First-principles data

[hybrid DFT (HSE06)] Mn2Fe3GaS8 (R-3m) (remark: doubtful): calculated Eg = 1.07 eV